First-principles data

Task: estimate the rev-vdW-DF2//r2SCAN+rVV10 result for the reaction H* + H* → H2(g) (recombinative desorption; both atoms leave one Si atom) with both atoms from the first of two neighbouring top atoms that aren't dimerised (SiH-H and SiH-H) on H-terminated Si(001)-(2×1) under +1.5% biaxial strain (2.44 nm² supercell) (remark: not checked against measurements; includes a rearrangement after desorption).
Answer: product desorption energy -0.16 eV

Task: estimate the PBEsol ΔSCF on r2SCAN+rVV10 geometries result for a C atom (in C6H17N3Si; bonded to 3 H and N; C-N 1.45 Å) of reacted SiH(NMe2)3 (split into C6H18N3Si (on W) and H (on W)) on bare W(110) (coverage 0.88 per nm²) (remark: not checked against measurements; other products may be lower; the hole is probably overscreened in this small cell).
Answer: C 1s binding energy shift with respect to C bound to 3 H and one N in gaseous tris(dimethylamino)silane after addition of the adsorbate-free substrate's work function -0.63 eV